Simulation summary

Formula; System; Functional; Remark; Result
amorphous In-Ga-Zn oxide (In:Ga:Zn = 1:1:4); "Zn atom (bonded to 4 O; 2.69 Å from the defect) at interstitial H (charge +1; as a hydroxyl; nearest metals Zn at 2.4 Å, Zn at 2.4 Å, Zn at 2.5 Å, Zn at 2.7 Å and Zn at 2.8 Å)"; LAK on r2SCAN geometries; "such values missed their lab check; a learned potential made the glass"; QCC C_Q for Zn-67 15.4 MHz
underdense amorphous InGaZnO4 of density 5.53 g/cm³; "Zn atom (bonded to 4 O; 3.76 Å from the defect) at an O vacancy holding one H (charge +1; as H on metal; the missing O was bonded to 1 Ga and 3 Zn; nearest metals Ga at 1.9 Å, Zn at 2.1 Å, Zn at 2.7 Å, Zn at 3.3 Å and Zn at 3.4 Å)"; r2SCAN; "such values missed their lab check; a learned potential made the glass; the sign means little, as η is near 1"; "QCC C_Q for Zn-67 26.2 MHz; EFG asymmetry parameter η 0.93"
amorphous ternary oxide containing indium and zinc in a mole ratio of 1 to 3; "Zn atom (bonded to 3 O; to 4 O without the defect; 2.29 Å from the defect) at an O vacancy (charge 0; the missing O was bonded to 4 Zn; nearest metals Zn at 1.5 Å, Zn at 1.9 Å, Zn at 2.2 Å, Zn at 2.3 Å and Zn at 3.3 Å)"; r2SCAN; "such values missed their lab check; a learned potential made the glass; includes a lasting rearrangement of the glass"; "QCC C_Q for Zn-67 45.7 MHz; EFG asymmetry parameter η 0.10"